Q: What does r²SCAN+rVV10 give for a surface Ga atom (bonded to 3 As, and to N of the adsorbate; 0.6 Å below the adsorbate-free surface's top heavy atom) beside intact adsorbed aniline on bare In0.5Ga0.5As(110) (coverage 0.69 per nm²) (remark: the alloy is an ordered stand-in)?
A: The shortest Ga–As bond is 2.46 Å, the d_max(Ga–As) is 2.47 Å and the bond length between surface Ga and adsorbate N is 2.21 Å.